With transition-state theory on optB88-vdW//r2SCAN+rVV10, we obtain for the reaction O-H* + Ru(chd)(CO)3 → O-Ru(CO)3(chd·H)* (Ru(chd)(CO)3 = tricarbonyl(1,3-cyclohexadiene)ruthenium) at a full inhibitor layer of bis(dimethylamino)dimethylsilane (bound by SiMe2(NMe2)2 + H* → SiC4H12N* + C2H7N; 0.7 per nm²) on methylated a-SiO2 (SiOCH model) with 2.8 Si-CH3 and 1.4 OH per nm² (surface cell area 1.45 nm², p = 10 Pa) (remark: not checked against measurements; from a constrained structure, not a true saddle; one patch of a glass that a learned potential made; the final products' energy is unknown; the slab may have a lower form; with estimated vibrations) a log10 of the net rate per site in s⁻¹, ignoring competing reactions (150 °C) of -32.9, a log10 of the net rate per site in s⁻¹, ignoring competing reactions (250 °C) of -27.1 and a log10 of the net rate per site in s⁻¹, ignoring competing reactions (350 °C) of -23.1.
With transition-state theory on optB88-vdW//r2SCAN+rVV10, we obtain for the reaction [C2F3O2]* + Mo(CO)6 → [C2F3O2]Mo(CO)5* + CO at a full inhibitor layer of CF3COOH (bound by CF3COOH + NH2* → C2O2F3* + NH3; 3.4 per nm²) on a-Si3N4 with 4.3 NH2/nm² and 4.3 NH/nm² (surface cell area 1.16 nm², p = 10 Pa) (remark: not checked against measurements; its edge-sharing tetrahedra may be unusually reactive; one patch of a glass that a learned potential made; the slab has a lower form; with estimated vibrations) a log10 of the net rate per site in s⁻¹, ignoring competing reactions (150 °C) of -8.1, a log10 of the net rate per site in s⁻¹, ignoring competing reactions (250 °C) of -6.6 and a log10 of the net rate per site in s⁻¹, ignoring competing reactions (350 °C) of -5.5.